Calculated properties

hexagonal Mn$_{5}$Si$_{3}$ [P6$_{3}$/mcm]; DFT-r2SCAN; mean imaginary dielectric constant ε₂ due to interband transitions at wavelengths of 800 to 2500 nm: 29
tetragonal NiCo$_{2}$ [I4$_{1}$/amd]; DFT-r2SCAN; formation enthalpy: -0.01 eV/atom
tetragonal Ni$_{2}$Zr$_{3}$ [P4/mbm]; DFT-r2SCAN; interband imaginary permittivity ε″ at 0.5 eV: 103; interband imaginary permittivity ε″ at 0.75 eV: 66; interband imaginary permittivity ε″ at 1 eV: 61; interband imaginary permittivity ε″ at 1.25 eV: 42; interband imaginary permittivity ε″ at 1.5 eV: 32; interband imaginary permittivity ε″ at 2 eV: 20
rhombohedral MgCaTe$_{2}$ [R$\bar{3}$m]; r²SCAN+rVV10; electron effective mass m$_{n}$* (density of states): 1.1 m_e; N$_{c}$ at 300 K: 2.8e+19 cm⁻³; energy separation to the next conduction band: 0.07 eV; effective mass of holes: 0.57 m_e; effective hole mass for density of states calculations: 0.71 m_e; N$_{v}$ at 300 K: 1.5e+19 cm⁻³